* Pt2AuTe3 (P-3m1, trigonal): DFT (r2SCAN) (remark: metallic, and in good metals electrons carry most of the heat) bulk over shear modulus 3.27, longitudinal sound speed 2.89 km/s, transverse sound speed 1.35 km/s, mean sound speed 1.52 km/s, Debye temperature 157 K, minimum lattice thermal conductivity 0.38 W/(m K)
* Ag2SbTe2 (P-1, triclinic): r2SCAN+rVV10 bulk over shear modulus 2.52, longitudinal sound speed 2.69 km/s, transverse sound speed 1.37 km/s, mean sound speed 1.53 km/s, Debye temperature 150 K, minimum lattice thermal conductivity 0.33 W/(m K)
* Ba2CoRhO6 (I4/mmm): r2SCAN+U (remark: metallic, and in good metals electrons carry most of the heat) bulk over shear modulus 1.85, longitudinal sound speed 6.07 km/s, transverse sound speed 3.40 km/s, mean sound speed 3.78 km/s, Debye temperature 481 K, minimum lattice thermal conductivity 1.3 W/(m K)
* Pd8SiAs2 (C2/m, monoclinic): DFT (r2SCAN) (remark: metallic, and in good metals electrons carry most of the heat) bulk over shear modulus 5.70, longitudinal sound speed 4.42 km/s, transverse sound speed 1.67 km/s, mean sound speed 1.89 km/s, Debye temperature 228 K, minimum lattice thermal conductivity 0.71 W/(m K)
* Mn5PdS8 (F-43m, cubic): DFT (r2SCAN) (remark: metallic, and in good metals electrons carry most of the heat) bulk over shear modulus 3.61, longitudinal sound speed 5.04 km/s, transverse sound speed 2.27 km/s, mean sound speed 2.56 km/s, Debye temperature 289 K, minimum lattice thermal conductivity 0.77 W/(m K)
* BaMgIn2Al (I-4m2, tetragonal): DFT (r2SCAN) (remark: metallic, and in good metals electrons carry most of the heat) bulk over shear modulus 1.42, longitudinal sound speed 4.09 km/s, transverse sound speed 2.46 km/s, mean sound speed 2.72 km/s, Debye temperature 267 K, minimum lattice thermal conductivity 0.55 W/(m K)
* Ca3LaRh8 (R3m, rhombohedral): DFT (r2SCAN) (remark: metallic, and in good metals electrons carry most of the heat) bulk over shear modulus 2.76, longitudinal sound speed 4.96 km/s, transverse sound speed 2.45 km/s, mean sound speed 2.75 km/s, Debye temperature 313 K, minimum lattice thermal conductivity 0.80 W/(m K)
* Sr14Sn3P12 (R3): r2SCAN+rVV10 bulk over shear modulus 1.60, longitudinal sound speed 4.56 km/s, transverse sound speed 2.66 km/s, mean sound speed 2.95 km/s, Debye temperature 291 K, minimum lattice thermal conductivity 0.60 W/(m K)